At the DD-PBE0 on HSE06 geometries level, Li on Ga's site in wurtzite GaN [P63mc] (charge -1, spin 1/2, about C3v symmetry, nucleus: Ga with 4 N at 1.94 to 1.95 Å, 4.37 Å from the atom with the most spin, mean of 6 alike) shows a ⁶⁹Ga nuclear quadrupole coupling eQV_zz/h of 2.19 MHz and a net spin within the atom's Voronoi cell of 0.001 electrons.